Task: estimate the LDA result for rhombohedral Ni4AuCuSn2 in #166.
Answer: density of states within about 0.2 eV of the Fermi level 0.504 states/eV per atom

Task: estimate the r²SCAN result for tetragonal LuSc2AlN4 in #119 (remark: doubtful).
Answer: mean electron mass 0.25 m_e

Task: estimate the PET-OMat-S (machine-learned potential) result for orthorhombic Y2CoZn4Pb4 in #25 (+1% isotropic strain within the (010) plane).
Answer: volume 23 Å³/atom

Q: What does GGA-PBEsol give for tetragonal AlInMnNi in #123 (+3% isotropic strain within the (001) plane)?
A: The net moment is 0.6 μB/atom.

Q: What does GGA-PBEsol give for an isolated sheet of cerium tritelluride?
A: The largest spin moment on one atom is 0.660 μB.

Q: What does GGA-PBE give for trigonal B2AsSb in #156 ((0001) plane strained biaxially by -2.4%, remaining dimensions unchanged)?
A: The mean distance to the nearest neighbour is 2.108 Å, the shortest distance from As to its first shell of neighbours is 2.072 Å and the longest distance from As to its first shell of neighbours is 2.114 Å.

Q: What does LDA give for Zr3WRu2Si3 in Amm2?
A: The density of states within about 0.2 eV of the Fermi level is 0.394 states/eV per atom.

Task: estimate the AM05 result for cubic Na2Mg3Te4 in #215.
Answer: mean electron mass 0.19 m_e

Q: What does GGA-PBE give for rhombohedral elemental antimony in #166 (+2% isotropic strain within the (0001) plane)?
A: The lowest optical phonon at the zone centre (negative if imaginary) is 92.21 cm⁻¹.

Q: What does GGA-PBEsol give for orthorhombic NaLaZr2O6 in #44 (+2.4% isotropic strain within the (001) plane)?
A: The lowest optical phonon at the zone centre (negative if imaginary) is -44.28 cm⁻¹.

Task: estimate the PBE+rVV10L result for tetragonal Sr2TiTaO6 in #123 (+3% [100] uniaxial strain).
Answer: density of states within about 0.2 eV of the Fermi level 0.229 states/eV per atom

Task: estimate the r2SCAN+rVV10 result for monoclinic Ge2Sb4SeTe7 in #8 (-2.4% strain along the [010] axis, no transverse cell relaxation).
Answer: mean distance to the nearest neighbour 2.924 Å, shortest distance from Te to its first shell of neighbours 2.781 Å and longest distance from Te to its first shell of neighbours 3.287 Å